{"compound": "Ti5Fe6Ga", "space_group": "Cmmm, No. 65", "method": "r2SCAN", "calculated density [g/cm^3]": 7.17, "E_hull (compound itself excluded from the hull) [meV per atom]": 73, "atomisation energy per atom [eV/atom]": 4.73, "DOS at EF [per eV per atom]": 0.32}
{"compound": "TiRu2O6", "space_group": "P21/c", "method": "r2SCAN", "formation energy [eV/atom]": -1.89}
{"compound": "YAl3Se6", "space_group": "P1, No. 1", "method": "r²SCAN+rVV10", "formation energy [eV/atom]": -1.28}
{"compound": "CuFeO(AsO4)", "space_group": "Pnma", "method": "r2SCAN", "energy by which the lowest altermagnetic ordering is favored over its best non-AM competitor [meV per magnetic atom]": -31.8}
{"compound": "KPd2Cu3", "space_group": "P6/mmm, No. 191", "method": "r2SCAN", "bulk modulus B [GPa]": 90}
{"compound": "CoAgSnGe2", "space_group": "P21, No. 4", "method": "the learned potential PET-OMATPES, at its own relaxed structure and not DFT's", "volume V after geometry optimisation with a machine-learned force field [Å3/atom]": 20.15, "MLFF-predicted E_form after MLFF relaxation [eV/atom]": 0.042, "formation energy with respect to competing phases, with relaxations and energies from the same ML interatomic potential [meV per atom]": 84}
{"compound": "TaOsIr", "space_group": "Cmcm, No. 63", "method": "r2SCAN", "bulk modulus B [GPa]": 329}
{"compound": "Mn3Ir13", "space_group": "R-3m", "method": "r2SCAN", "bulk modulus B [GPa]": 305}
{"compound": "Cs4(CN)I3", "space_group": "Cm, No. 8", "method": "r2SCAN", "formation energy [eV/atom]": -1.30}
{"compound": "Co12Pd4N3", "space_group": "P4/mmm", "method": "r2SCAN", "calculated density [g/cm^3]": 9.26, "E_hull (compound itself excluded from the hull) [meV per atom]": 18, "atomisation energy per atom [eV/atom]": 4.60, "DOS at EF [per eV per atom]": 0.68}
{"compound": "CoZnB", "space_group": "C2/m, No. 12", "method": "r2SCAN", "largest site-resolved magnetic moment [μ_B]": 0.96, "magnetisation μ0M [T]": 0.00, "abs((N_↑ − N_↓)/(N_↑ + N_↓)) at EF [%]": 0.00, "energy gain of the FM state over the most stable alternative spin configuration [meV per magnetic atom]": -11}
{"compound": "Co4AgZn5", "space_group": "C2221, No. 20", "method": "PBEsol", "largest site-resolved magnetic moment [μ_B]": 1.28, "magnetisation μ0M [T]": 0.46, "abs((N_↑ − N_↓)/(N_↑ + N_↓)) at EF [%]": 0.00, "energy gain of the FM state over the most stable alternative spin configuration [meV per magnetic atom]": 28}